Simulation summary

formula	symmetry	system	theory	remark	bulk modulus B [GPa]
tetragonal PdPt2Co	#123	-	PBEsol	-	249
trigonal Pt2SrO6	#162	-	PET-OMat-S (machine-learned potential)	-	90
tetragonal LaAsO4	#141	lattice parameters set to LaVO4 values	PBEsol	-	112
orthorhombic AlMnB	#65	-	PBEsol	-	177
NbIr2Al5	I4/mmm	-	PBEsol	-	166
rhombohedral Cu2Pd3	#166	-	PBEsol	-	190
tetragonal PdYSb2	#129	-	SevenNet-l3i5 (machine-learned potential)	-	72
tetragonal Ni5Nb3Ti2	#123	-	PET-OMat-S (machine-learned potential)	-	171
PtAgO2	P2/m	-	vdW-DF2	-	106
Cr3Al	Pm-3n	-	SevenNet-0 (machine-learned potential)	-	185
tetragonal Ge3SeTe2	#139	-	PBEsol	-	59
tetragonal NbTiSb	#139	-	PET-OMat-S (machine-learned potential)	-	121
cubic Sc2CaO4	#227	-	CAM-B3LYP	-	148
tetragonal Al2RuIr2MnZr2	#115	-	MACE-MPA-0 (machine-learned potential)	-	184
monoclinic Pd5P	#12	-	MACE-MPA-0 (machine-learned potential)	-	134
Mg4CuGa	I422	-	PET-OMAD-S (machine-learned potential)	-	52
monoclinic Pt3Fe8Co	#10	-	PET-OMat-S (machine-learned potential)	-	131
orthorhombic AlIn4P4Sb	#44	-	r2SCAN	-	66
Mn6RuPd	Pm-3	-	MACE-MPA-0 (machine-learned potential)	not the ground state	98
L12 Pd3Y	-	-	PET-OMAD-S (machine-learned potential)	-	137
tetragonal LuYSb	#129	-	PET-MAD-S 1.6 (machine-learned potential)	-	59
tetragonal GaSc4N5	#119	lattice parameters set to In4GaN5 values	r2SCAN	-	122
trigonal ZnCdPb2O2S2	#156	-	r2SCAN+rVV10	-	71
hexagonal Au2Yb	#191	-	PBEsol	-	79
rhombohedral RhScH6	#166	-	PET-OMat-S (machine-learned potential)	-	80
tetragonal Al2Mn	#123	lattice parameters set to MnGa2 values	PET-OMat-S (machine-learned potential)	-	96
tetragonal Pb3NiBa	#107	-	r2SCAN	-	52
tetragonal AlVLa2O6	#123	-	MACE-MPA-0 (machine-learned potential)	-	184
hexagonal LuMg6Ca	#187	-	PBEsol+U	-	37
tetragonal NiTiSi2	#123	-	PET-OMat-S (machine-learned potential)	-	144
orthorhombic CuTiB	#63	-	PET-OMat-S (machine-learned potential)	-	179
orthorhombic SnPd5	#59	lattice parameters set to Pd5Al values	r2SCAN	-	243